First-principles data

| formula | space group | theory | formation energy [eV per atom] | lab value |
|---|---|---|---|---|
| triclinic S3Br | P-1 | r²SCAN+rVV10 | 0.0 | - |
| cubic Be2Ru | Fd-3m | DFT-r2SCAN | -0.4 | - |
| monoclinic LaLiGeS4 | P2_1 | DFT-r2SCAN | -1.4 | - |
| rhombohedral TaInO3 | R-3 | DFT-r2SCAN | -2.4 | - |
| CaBe2P2 | P-3m1 | DFT-r2SCAN | -0.9 | - |
| BaAuSb | P-6m2 | DFT-PBEsol | -0.9 | - |
| cubic Ir2TiNa | Fm-3m | DFT-r2SCAN | -0.2 | - |
| Ni2AlSi | Fm-3m | DFT-r2SCAN | -0.5 | - |
| CsBeP | C2/m | DFT-r2SCAN | -0.6 | - |
| Rb2Ge2Se5 | Cmcm | r²SCAN+rVV10 | -0.8 | - |
| tetragonal BiBaCs | P4/nmm | r²SCAN+rVV10 | -0.9 | - |
| orthorhombic AgNaSe | Pnma | DFT-r2SCAN | -0.7 | - |
| rhombohedral In2BiSe3I | R3m | r²SCAN+rVV10 | -0.6 | - |
| tetragonal SnPd2Mg | P4/mmm | DFT-r2SCAN | -0.6 | - |
| hexagonal AlZrPt2 | P6_3/mmc | DFT-r2SCAN | -1.2 | - |
| hexagonal TlPt2 | P6_3/mmc | DFT-r2SCAN | 0.0 | - |
| orthorhombic SnBrF | Cmcm | optB86b-vdW | -1.6 | - |
| BaAg2CuTe3 | P4/nmm | DFT-r2SCAN | -0.6 | - |
| tetragonal BiCsOSe | P4/nmm | DFT-HSE06 | -1.0 | - |
| monoclinic silicon disulfide | P2_1/c | r²SCAN+rVV10 | -0.8 | SiS2 (Ibam): formation enthalpy -250.6 kJ/mol (298 K) |
| hexagonal WCaN2 | P6_3/mmc | DFT-r2SCAN | -1.1 | - |
| Bi2ThO4Te | P4/mmm | DFT-r2SCAN | -2.1 | - |
| PbHfO3 | I4cm | DFT-r2SCAN | -2.8 | - |
| orthorhombic RhMg2Ca | Cmcm | DFT-r2SCAN | -0.4 | - |
| rhombohedral magnesium hexafluorostannate | R-3 | r²SCAN+rVV10 | -3.2 | - |
| monoclinic VNbK2O6 | C2/m | DFT-PBEsol | -2.4 | - |
| As3P | R-3m | DFT-r2SCAN | 0.0 | - |
| tetragonal RhRb2Cl4F | P4/mmm | r²SCAN+rVV10 | -1.8 | - |
| monoclinic WHgSr2O6 | C2/m | DFT-r2SCAN | -2.4 | - |
| Ni3In2Sb | P-6m2 | DFT-r2SCAN | -0.2 | - |
| orthorhombic gold(I) chloride | Cmme | optB86b-vdW | -0.3 | AuCl (I41/amd): formation enthalpy -35.2 kJ/mol, or -0.182 eV/atom (298 K) |
| YB6 | Pm-3m | DFT-r2SCAN | -0.5 | - |